DFT results

1. orthorhombic RbCu2TaS4 (space group Ama2, #40): r²SCAN magnetic moment 0.00 μB/atom